Crystal, Symmetry, Functional, Bulk modulus B [GPa]
HgReO4, P-1, r²SCAN+rVV10, 26
orthorhombic ordered Cd0.5Zn0.5As2, F222, r²SCAN+rVV10, 52
orthorhombic CdSiSe2S, C2221, r2SCAN meta-GGA, 29
NaLiC12, P6/mmm, r2SCAN meta-GGA, 150
C2H4B7N7, Pm, r²SCAN+rVV10, 118
hexagonal dimolybdenum trioxide (Mo2O3), P6322, r²SCAN+U, 182
tetragonal magnesium gallium selenide (MgGa2Se4), I-4, r²SCAN+rVV10, 40
Zn2Pt2SnO8, Cmc21, r2SCAN meta-GGA, 150
triclinic Be4O3(SeO4), P1, r2SCAN meta-GGA, 82
triclinic SrMgMo4O14, P-1, r2SCAN meta-GGA, 26
orthorhombic CsPrCoS3, Cmcm, r²SCAN+rVV10, 30
triclinic NaAlSn5, P1, r²SCAN+rVV10, 43
rhombohedral YSnGeSi6O, R-3m, r2SCAN meta-GGA, 89
orthorhombic dicobalt carbide (Co2C), Pnnm, r2SCAN meta-GGA, 246
aeschynite-type calcium metatantalate, -, r2SCAN meta-GGA, 141
hexagonal molybdenum digermanide (MoGe2), P6222, r2SCAN meta-GGA, 178
rhombohedral BiRuF6, R-3, r2SCAN meta-GGA, 22
rhombohedral AlGe2P, R3m, r2SCAN meta-GGA, 79
tetragonal AlTiSbO6, P42nm, r²SCAN+U, 227
orthorhombic Mg2MnCu3Sb3, Imm2, r2SCAN meta-GGA, 78
monoclinic Ge9O3N10, P21/m, r2SCAN meta-GGA, 116
hexagonal barium aluminum oxide, P63, r2SCAN meta-GGA, 92
trigonal Rh5Ga5Sb, P3m1, r²SCAN+rVV10, 176
TiMnPt2Si2, Pmn21, r2SCAN meta-GGA, 169
orthorhombic BaSrSn, Pnma, r2SCAN meta-GGA, 26
rhombohedral NaIn2Se2, R-3m, r²SCAN+rVV10, 41
SrCu2Al, P63/mmc, DFT (PBEsol), 58
zinc-blende MnSe, F-43m, r²SCAN+rVV10, 54
La5AuTe4, I4/m, r2SCAN meta-GGA, 57
Sm2VO5, Pnma, r²SCAN+U, 135
ErInO3, Ibca, r2SCAN meta-GGA, 163
monoclinic Pt2IrTeSe5, P2/m, r2SCAN meta-GGA, 54